r²SCAN predicts that the (100) surface of BaMgSi (P4/nmm) (ending in half a plane of BaMgSi over BaMgSi) has a vacuum work function of 2.46 eV.
HSE gives the (111) surface of B20 RuGe (P213) (ending in Ge over Ru, from the bulk band edges) an E$_{vac}$ − E$_{CBM}$ of 3.92 eV.
r2SCAN+rVV10 predicts that a disordered solid solution of In$_{1.75}$Ga$_{5.25}$Te$_{10}$ (R32) has a heat of formation of -0.39 eV per atom.
r2SCAN+rVV10 with HSE06 band edges gives V$_\text{Ag}$ in SnAg$_{2}$SeS$_{2}$ (Cmc2$_{1}$) (growth conditions giving the lowest defect formation energy) a ΔE$_{f}$(q = 0) with the Fermi energy at the VBM of 1.10 eV and a ΔE$_{f}$(q = -1) with the Fermi energy at the VBM of 1.18 eV.